Simulation summary

* rearranged form of fluorinated wurtzite ZnO(10-10), with F, recoil ejection of O from the surface, single trajectory, O bonded to 4 Zn atoms of the slab and 1.75 Å lower than the highest atom, given 7.915 eV of kinetic energy along the outward normal, 1.34 nm² supercell, T = 0 K: r2SCAN molecular dynamics force pulling the O atom back toward the surface at 5.63 fs 3.16 eV/Å, force pulling the O atom back toward the surface at 11.93 fs 4.03 eV/Å, force pulling the O atom back toward the surface at 18.26 fs 4.28 eV/Å, force pulling the O atom back toward the surface at 27.92 fs 1.78 eV/Å, force pulling the O atom back toward the surface at 40.06 fs 1.34 eV/Å, force pulling the O atom back toward the surface at 55.95 fs 0.62 eV/Å